We ran r2SCAN meta-GGA on Ga$_2$InScY$_2$N$_6$ (space group Cm) (remark: doubtful: the cell and its end members may not have kept one structure) and found that its mixing enthalpy with respect to Cm Sc$_3$InGa$_2$N$_6$ and Cm Y$_3$InGa$_2$N$_6$ is 19.61 meV atom⁻¹.